Computed values

H-terminated Si(100)-(2×1) (initially one H per dimer atom) with 6.8 H atoms per nm² replaced by Cl, recoil ejection of Cl from the surface, Cl recoil perpendicular to and away from the surface, outermost site, 1 Cl–Si surface bond, cell area 1.18 nm², 0 K; PBEsol on r2SCAN geometries (remark: the same calculation in r2SCAN missed its lab check on differences between elements' cohesive energies); rigid dissociation energy for loss of neutral Cl (no atoms relaxed) 4.33 eV